Compound & Space group & Case & Functional & Remark & Result \\
\hline
bare Ru(0001) & - & reaction Ru(C6H6)(chd) → C12H13Ru* + H* (by C-H scission; Ru(C6H6)(chd) = (benzene)(1,3-cyclohexadiene)ruthenium) at a full inhibitor layer of acetylacetone (enol) (bound by Hacac → C5H7O2* + ½ H2; 2.5 per nm²), less one molecule per cell,, 1.57 nm² cell, gas at 10 Pa & transition-state theory on rev-vdW-DF2//r2SCAN+rVV10 & not checked against measurements; a spectator ligand has slipped on or left its metal; assumes that the H is carried off; its electronic state is in doubt; with estimated vibrations & log10(net TOF / s⁻¹) at 150 °C, without competing reactions -2.5; log10(net TOF / s⁻¹) at 250 °C, without competing reactions -2.3; log10(net TOF / s⁻¹) at 350 °C, without competing reactions -2.1 \\
amorphous InGaZnO$_4$ generated with a cooling rate of 270 K/ps & - & O atom (bonded to 1 In, 1 Ga and 2 Zn at 1.89 to 2.37 Å), defect-free, quenched sample 5 & HSE06 on r2SCAN geometries & such values missed their lab check; a learned potential made the glass; the sign means little, as η is near 1 & C_Q (e²qQ/h) of ¹⁷O -1.68 MHz \\
otherwise bare Si(001)-2×1 with one Sb atom in the nearest like top site that isn't bonded to the site & - & reaction H* + H* → H2(g) (recombinative desorption) at neighbouring atoms of two dimers in one row (Si-H and Si-H), 2.36 nm² cell & HSE06-D3(BJ)//r2SCAN+rVV10 & r2SCAN+rVV10 missed its lab check on barriers; a bare dimer is flat rather than buckled in some state & activation energy 2.25 eV; energy barrier of the reverse surface reaction, from adsorbed products 0.13 eV \\
gaseous Ni(C2H4) & - & name: (ethylene)nickel & ωB97M-V//ωB97X-D3(BJ) & - & ground-state 2S + 1 value 1 \\
amorphous In-Ga oxide (In:Ga = 3:1) & - & In atom (bonded to 6 O at 2.11 to 2.21 Å), defect-free, quenched sample 2 & r2SCAN meta-GGA & such values missed their lab check, which had only other elements; a learned potential made the glass & ¹¹⁵In quadrupolar coupling constant C_Q 74 MHz; EFG asymmetry parameter η 0.45 \\
gaseous Si(SiMe3)Cl2 & - & name: dichloro(trimethylsilyl)silicon & binary-encounter-Bethe (BEB) theory on Hartree-Fock orbitals with an ωB97M-V threshold & not checked against measurements & total electron-impact ionization cross section Q$_{ion}$(50 eV) 20.1 Å²; total electron-impact ionization cross section Q$_{ion}$(70 eV) 21.0 Å²; total electron-impact ionization cross section Q$_{ion}$(100 eV) 20.0 Å²; total electron-impact ionization cross section Q$_{ion}$(200 eV) 15.4 Å²; total electron-impact ionization cross section Q$_{ion}$(500 eV) 8.78 Å²; total electron-impact ionization cross section Q$_{ion}$(1000 eV) 5.25 Å² \\
otherwise H-covered 4H-SiC(0001) with bilayer steps & - & reaction F* + H* → HF(g) (recombinative desorption) at two neighbouring atoms of a step's edge (C-F and C-H), 2.62 nm² cell & HSE06-D3(BJ)//r2SCAN+rVV10 & r2SCAN+rVV10 missed its lab check on barriers; a higher saddle may lie on the way; a spin crossing wasn't calculated; its electronic state is in doubt; other bonds change too; the surface rearranged as it relaxed & energy barrier of the reverse surface reaction, from adsorbed products 1.13 eV \\
the gas-phase reaction SnCl3(NiPr2) → SnCl3(NHiPr) + propene & - & - & transition-state theory on ωB97M-V//PBE0-D3(BJ) & not checked against measurements & log10 k∞ (s⁻¹) at 200 °C -19.1; log10 k∞ (s⁻¹) at 300 °C -13.4; log10 k∞ (s⁻¹) at 400 °C -9.4 \\
Mo(cyclo[CCHCHCHCHCH]) adsorbed on Si-terminated Mo3Si(110) & - & - & rev-vdW-DF2 & - & smallest bond length between Mo of the adsorbate and Si of the surface 2.50 angstrom; shortest adsorbate-surface Mo-Mo bond length 2.72 angstrom; smallest bond length between C of the adsorbate and Si of the surface 1.93 angstrom; maximum Mo–C bond distance in the adsorbate 2.36 angstrom; maximum C-C bond length within the adsorbate 1.44 angstrom \\
TiN & No. 225 & freestanding [110]-oriented nanowire, 0.75 nm in diameter,, 14 atoms per repeat, as Ti7N7 & RPBE on rescaled r2SCAN geometries & - & maximum magnetic moment per atomic site 0.57 μ_B; lowest site magnetic moment (largest moment taken as positive) -0.03 μ_B; sum of local magnetic moments per 14-atom cell 1.49 μ_B \\
formation of the NbO$_2$⁺/Br⁻ ion pair in electron collisions with free NbO$_2$Br molecules & - & - & r2SCAN-D4//ωB97X-D3(BJ) & not checked against measurements & thermochemical threshold E$_{th}$(0 K) 8.68 eV \\
amorphous In-Ga-Zn-O (In:Ga:Zn = 2:3:1) & - & In atom (with a share of the trapped electrons; neighbours O at 2.12, 2.17, 2.33, 2.38 and 2.53 Å; nearest metal Zn at 2.70 Å; 2.52 Å from the defect) at interstitial H (charge -1; as a hydroxyl; nearest metals Ga at 2.3 Å, Ga at 2.4 Å, Ga at 2.5 Å, In at 2.5 Å and In at 2.8 Å) & r2SCAN meta-GGA & not checked against measurements; a learned potential made the glass; it may ionize in a larger cell; metals trap two of the electrons, and in HSE06 such forms are almost never as stable as charge +1; without the cell's charged background, about 0.2 eV higher per unit of positive charge; with the core hole its sign may differ & ΔE$_B$(In 1s, initial state) with respect to the pristine-film In average -0.24 eV; initial-state ΔBE(In 1s) vs. the same atom without the defect -0.16 eV \\